First-principles data

According to DFT-r2SCAN, BiIn5Ag2Ni2 (11-20) (space group P3m1) (4.5 Å thick layer) has a mean distance to the closest neighbouring atom of 2.654 angstrom, a distance between the top and bottom atomic planes of the slab of 3.759 angstrom and a minimum nearest-neighbour distance of 2.534 angstrom. At the DFT (LDA) level, V_Ge (q = 0) (site 1 of 2) in GeSi5 (space group R3) (48 atoms per supercell) shows a computed largest Eg near the Fermi energy of 0.352 eV and a computed HOMO-LUMO energy gap ΔEHL of 0.000 eV. According to DFT-HSE06, a (001) slab of marrite (PbAgAsS3) (10.9 Å thick layer) has a mean distance to the closest neighbouring atom of 2.395 angstrom, a distance between the top and bottom atomic planes of the slab of 9.623 angstrom and a minimum nearest-neighbour distance of 2.226 angstrom. At the r2SCAN+SOC level, Sn_Y in YB6 (space group Pm-3m) (sublattice concentration 1/8) shows a ΔE_sub of 5.04 eV. At the DFT-HSE06 level, Sn_Ca (q = 0) (next to 2 In, 3 Ir and 8 Sn) in Sn3InIr2Ca2 (space group Cm) (32-atom simulation cell, with respect to the elemental phases) (remark: doubtful: it includes the strain energy of another functional's geometry) shows a ΔEf of 1.81 eV. At the SCAN+rVV10 level, W substituting for Hf (site 3 of 3) in Hf3NbMo2N6 (space group R3) (1 in 12) (remark: doubtful: it includes the strain energy of another functional's geometry) shows a ΔE_sub of 2.79 eV. At the MACE-MPA-0 (machine-learned potential) level, AlZnCa4 (110) (space group P4/mmm) (10.4 Å thick layer) shows a surface energy γ of 0.55 J/m². According to TASK, NbScO4 (010) (space group C2/c) (10.5 Å thick layer) (remark: doubtful: the cells may differ in a second way, such as a distortion that only some of them made, so their differences needn't come from the stated change) has an E_vac − E_VBM of 6.76 eV. At the SevenNet-0 (machine-learned potential) level, Ni2PtFe3 (space group P4/mmm) shows a G_Hill of 54.81 GPa, a Young's modulus (Voigt–Reuss–Hill average) of 150.1 GPa, a C11 of 308.8 GPa, a C12 of 107.8 GPa, a C13 of 158.5 GPa and a C33 of 254.1 GPa. According to DFT-HSE06, V_Al (q = 0) (site 2 of 4) in Al2BP3 (space group Cm) (72-atom simulation cell, with respect to the elemental phases) (remark: doubtful: it includes the strain energy of another functional's geometry) has a ΔEf of 4.71 eV. According to TM, Be substituting for Sn in alpha-SnS (space group Pnma) (1 in 16) (remark: doubtful: it includes the strain energy of another functional's geometry) has a ΔE_sub of 0.05 eV. According to r2SCAN+rVV10, PtCoZr4 (100) (space group I422) (6.5 Å thick layer) has a vacuum work function of 3.05 eV. According to SG4, PtTa5 (space group C2/m) (remark: doubtful: it includes the strain energy of another functional's geometry) has a formation energy per atom of -0.26 eV/atom. At the DFT-r2SCAN level, CdCu2GeSTe3 (space group Cm) (remark: doubtful: the gap is so narrow that the bands may be inverted) shows an effective mass of electrons of 0.21 m_0. At the DD-r2SCANH level, Rb_Cs in SnMgCs2Te4 (space group I-42m) (sublattice concentration 1/8) shows a computed largest Eg near the Fermi energy of 2.335 eV and a computed HOMO-LUMO energy gap ΔEHL of 2.335 eV. At the SevenNet-0 (machine-learned potential) level, PtSrO3 (space group R-3) shows an atomic volume of 14.4 Å³ per atom. According to DFT-PBEsol, ordered K1.5Na0.5CuP (space group Pm) has a computed largest Eg near the Fermi energy of 0.933 eV and a computed HOMO-LUMO energy gap ΔEHL of 0.933 eV. According to rev-vdW-DF2, an atomically thin sheet of Sn2TeS6 (space group P-31m) (2 ML) has an E_vac − E_CBM of 5.15 eV. According to DFT-r2SCAN, Ru4WTi3 (11-20) (space group R-3m) (4.3 Å thick layer) has a mean distance to the closest neighbouring atom of 2.505 angstrom, a distance between the top and bottom atomic planes of the slab of 2.222 angstrom and a minimum nearest-neighbour distance of 2.469 angstrom. According to PET-OMAD-S (machine-learned potential), a neutral Ga-on-In antisite in InGaSSe (space group Pmn21) (32-atom cell, from the pure elements) has a ΔEf of 0.02 eV. According to r2SCAN+D3(BJ), Te substituting for Nb in fergusonite YNbO4 (space group C2/c) (1 in 8) has a total magnetic moment per cell of 1 μB and a largest atomic spin magnetic moment of 0.194 μB. According to DFT-r2SCAN, the (11-20) surface of LaScNi2Si2 (space group P-3m1) (4.1 Å film) has a density of states within about 0.2 eV of the Fermi energy of 0.772 states/eV per atom. According to DFT-r2SCAN, Zn2Pt2Ti (001) (space group C2/m) (8.8 Å thick layer) has a mean distance to the closest neighbouring atom of 2.601 angstrom, a distance between the top and bottom atomic planes of the slab of 7.997 angstrom and a minimum nearest-neighbour distance of 2.549 angstrom. At the DFT-HSE06 level, Al3GaBAs5 (010) (space group Imm2) (7.7 Å thick layer) shows a computed smallest valence-to-conduction band gap at the same k-point of 1.551 eV. At the MVS level, LaPtGeSi (space group P21/m) shows a density of states within about 0.4 eV of the Fermi energy of 0.335 states/eV per atom. According to MS0, an atomically thin sheet of PtTaSe3Te (space group Cm) (layer count 1) has a computed energy gap of 0.00 eV. At the DFT-r2SCAN level, NiNbSi2 (100) (space group P4/nmm) (3.5 Å thick layer) shows a total magnetic moment per atom of 0.00 μB per atom. According to DFT-HSE06, NiPt4Fe5 (space group Pmmm) (remark: doubtful: it includes the strain energy of another functional's geometry) has a formation energy per atom of -0.43 eV/atom. At the DFT-r2SCAN level, Ga5Co6Fe (space group Cmmm) shows a density of states within about 0.4 eV of the Fermi energy of 0.510 states/eV per atom, a degree of spin polarisation around EF of 0.20 % and a largest atomic spin magnetic moment of 3.025 μB. At the DFT-PBEsol level, NiSc5Mg4 (space group P4/mmm) shows a density of states within about 0.4 eV of the Fermi energy of 1.032 states/eV per atom. At the LDA+U level, ordered KNa1.5Li0.5NiO2 (space group C222) shows a largest atomic spin magnetic moment of 0.946 μB. According to DFT-r2SCAN, P_S (next to 1 Cu and 3 Rh) in Cu3Rh3S8 (space group R-3m) (3.12% P substitution) has a density of states within about 0.4 eV of the Fermi energy of 0.575 states/eV per atom.